Simulation summary

[r2SCAN meta-GGA] BaZnTeO5 [C2/c, No. 15]: density = 5.91 g/cm³
[r2SCAN meta-GGA] Hf2Co3CuAl2 [P3m1, No. 156]: volume = 14.6 Å³/atom
[r2SCAN meta-GGA] RuZn13 [C2/m]: mean interband ε2 from 800 to 2500 nm = 40
[r2SCAN meta-GGA] Co3Rh2 [Immm, No. 71]: states at the Fermi level per eV per atom of its element (Co 3d) = 0.65, states at the Fermi level per eV per atom of its element (Rh 4d) = 0.62
[r2SCAN meta-GGA] Pa2OsSi2 [Immm]: resistivity times mean free path along worst axis = 20.6 ×10⁻¹⁶ Ω m²
[r²SCAN+rVV10] AuInTe [P3m1, No. 156]: states at Fermi level with spin-orbit coupling = 0.36 per eV per atom
[r²SCAN+U+rVV10 shifted to the HSE06 gap] Fe2CrCl8 [Cm, No. 8]: refractive index at long wavelengths = 2.01, electronic permittivity = 4.04, refractive index at 589 nm = 2.20, birefringence at long wavelengths = 0.224, birefringence at 589 nm = 0.449, onset of direct absorption at 1 per μm = 1.35 eV
[r²SCAN+U] Rb5UF9 [Cmc21, No. 36]: magnetisation = 0.079 T
[r²SCAN+rVV10] KNaBeBr4 [P21/m]: hole mass (along b) = 0.84 m_e, hole mass (at 10° from [101]) = 6.0 m_e, hole mass (at 5° from [10−1]) = 13 m_e
[r2SCAN meta-GGA] BeGeAsP [I212121]: elastic constant (C11) = 147 GPa, elastic constant (C12) = 52.7 GPa, elastic constant (C13) = 51.1 GPa, elastic constant (C22) = 147 GPa, elastic constant (C23) = 50.3 GPa, elastic constant (C33) = 151 GPa
[HSE06 hybrid DFT] K2AgTaS4 [Fddd, No. 70]: calculated least direct gap = 3.41 eV, calculated band gap with spin-orbit coupling = 3.40 eV, calculated least direct gap with spin-orbit coupling = 3.40 eV
[r2SCAN meta-GGA] Sr11Ge4N6 [P4/nbm]: hole mass (in the ab plane) = 0.59 m_e
[r²SCAN+rVV10 shifted to the HSE06 gap] Pb2CdO2ICl [Cm, No. 8]: refractive index at long wavelengths = 2.27, electronic permittivity = 5.16, refractive index at 589 nm = 2.38, birefringence at long wavelengths = 0.098, birefringence at 589 nm = 0.122, Abbe number = 15
[r2SCAN meta-GGA] PbRh2(SeO3)4 [P1]: formation energy = -0.92 eV/atom
[r²SCAN+rVV10] Fr2SnP2 [Ibam, No. 72]: energy above hull = 10 meV/atom, density = 5.47 g/cm³, formation energy with spin-orbit coupling = -0.481 eV/atom
[r²SCAN+rVV10] C16H13FN2O2 [P-1, No. 2]: mean Bader charge (C) = 0.26 e, mean Bader charge (H) = 0.13 e, mean Bader charge (O) = -1.20 e, mean Bader charge (N) = -1.34 e, mean Bader charge (F) = -0.69 e
[r²SCAN + SOC] C8H12Ag2FeN4O2S2 [P21/c, No. 14]: valence spin splitting = 0.00 meV, valence spin splitting coefficient α = 0.00 eV Å, conduction spin splitting = 0.00 meV, conduction spin splitting coefficient α = 0.00 eV Å
[r²SCAN+U+rVV10] Cs3Ni2Cl8 [C2, No. 5]: field gradient Vzz (Ni) = -3.58 ×10²¹ V/m², field gradient's asymmetry (Ni) = 0.38, quadrupole coupling size (Ni) = 14.0 MHz, highest NQR line (Ni) = 7.18 MHz
[r2SCAN meta-GGA] CuBe2GaS4 [I-42m]: field gradient Vzz (Cu) = -0.68 ×10²¹ V/m², field gradient's asymmetry (Cu) = 0.00, quadrupole coupling size (Cu) = 3.60 MHz, highest NQR line (Cu) = 1.80 MHz, field gradient Vzz (Be) = 0.104 ×10²¹ V/m², field gradient's asymmetry (Be) = 0.00
[r²SCAN+rVV10] Li2SrPbSb2 [P-3m1, No. 164]: energy above hull = 10 meV/atom, cohesive energy = 3.06 eV/atom, density = 5.80 g/cm³, formation energy with spin-orbit coupling = -0.734 eV/atom
[r2SCAN meta-GGA] CaRuIr2Ga4 [R-3m, No. 166]: unscreened plasma energy of free electrons = 3.85 eV, least unscreened plasma energy over polarisations = 1.43 eV, lowest plasmon = 18.09 eV, sunlight absorbed by an opaque piece = 47 %, daylight through a 10 nm film = 24 %, width of hyperbolic range = 0.27 eV
[r2SCAN meta-GGA] La3Au3In8 [C2/m, No. 12]: resistivity times mean free path along worst axis = 45.8 ×10⁻¹⁶ Ω m²
[r2SCAN meta-GGA] Ruddlesden–Popper Sr3Ir2O7 [I4/mmm, No. 139]: electrons per atom (filled shells, Ir 5d) = 6.7, band centre from the Fermi level (filled shells, Ir 5d) = -4.17 eV, electrons per atom (filled shells, O 2p) = 5.1, band centre from the Fermi level (filled shells, O 2p) = -4.29 eV
[r²SCAN + SOC] BaFeAsO [P4/nmm, No. 129]: magnetic anisotropy constant = 0.46 MJ/m³, magnetic anisotropy energy = 0.26 meV per magnetic atom